Calculated properties

| compound | space group | case | theory | remark | result |
|---|---|---|---|---|---|
| Al2Ti | Cmmm | 0.2 at.% excess Al, with the a axis shorter than b | PBEsol + transition-state theory with r2SCAN vibrations | the same calculation in r2SCAN missed its lab check on diffusion in compounds; a lower path may exist | local Arrhenius slope −k$_{B}$ ∂ln D/∂(1/T) at 300 °C for net-transport, non-tracer D of Ti along c 3.39 eV; log₁₀ of the c-axis Ti diffusivity for net mass transport (not the tracer diffusivity) in cm²/s at 100 °C -48.8; log₁₀ of the c-axis Ti diffusivity for net mass transport (not the tracer diffusivity) in cm²/s at 300 °C -32.9; log₁₀ of the c-axis Ti diffusivity for net mass transport (not the tracer diffusivity) in cm²/s at 400 °C -28.4 |
| hexagonal Ti$_{5}$Si$_{3}$ | P6$_{3}$/mcm, hexagonal | Ti excess of 0.2 at.% | RPBE + transition-state theory with r2SCAN vibrations | the same calculation in r2SCAN missed its lab check on diffusion in compounds; a lower path may exist | E$_{a}$(Ti, ⊥ c, 300 °C) for net transport, non-tracer 4.00 eV; base-10 logarithm of the in-plane (basal) diffusion coefficient of Ti for net transport rather than tracer motion, in cm²/s, at 100 °C -57.4; base-10 logarithm of the in-plane (basal) diffusion coefficient of Ti for net transport rather than tracer motion, in cm²/s, at 300 °C -38.6; base-10 logarithm of the in-plane (basal) diffusion coefficient of Ti for net transport rather than tracer motion, in cm²/s, at 400 °C -33.3 |
| orthorhombic TiSi$_{2}$ | Cmcm, orthorhombic | Ti excess of 0.2 at.% | r2SCAN + transition-state theory with r2SCAN vibrations | this method missed its lab check on diffusion in compounds; leaves out a mechanism that could be faster; a lower path may exist | local Arrhenius slope −k$_{B}$ ∂ln D/∂(1/T) at 300 °C for net-transport, non-tracer D of Ti along c 5.06 eV; log₁₀ of the c-axis Ti diffusivity for net mass transport (not the tracer diffusivity) in cm²/s at 100 °C -65.4; log₁₀ of the c-axis Ti diffusivity for net mass transport (not the tracer diffusivity) in cm²/s at 300 °C -41.7; log₁₀ of the c-axis Ti diffusivity for net mass transport (not the tracer diffusivity) in cm²/s at 400 °C -35.1; frequency factor D$_{0}$ for net transport of titanium along c, as distinct from tracer diffusion 600 cm²/s; activation volume ΔV* of the net-transport diffusion coefficient of Ti along c (not the tracer coefficient) 1.96 atomic volumes |
| orthorhombic TiSi | Pnma, orthorhombic | Ti excess of 0.2 at.% | RPBE + transition-state theory with r2SCAN vibrations | the same calculation in r2SCAN missed its lab check on diffusion in compounds; leaves out a mechanism that could be faster; a lower path may exist | E$_{a}$ of the net-transport (non-tracer) diffusivity of Ti along b at 300 °C 1.31 eV; log₁₀ of the b-axis Ti diffusivity for net mass transport (not the tracer diffusivity) in cm²/s at 100 °C -23.1; log₁₀ of the b-axis Ti diffusivity for net mass transport (not the tracer diffusivity) in cm²/s at 300 °C -16.8; log₁₀ of the b-axis Ti diffusivity for net mass transport (not the tracer diffusivity) in cm²/s at 400 °C -15.1 |